{"compound": "AuYS2", "space_group": "C2/c, monoclinic", "method": "r2SCAN+rVV10", "mean electron mass [electron masses]": 0.37}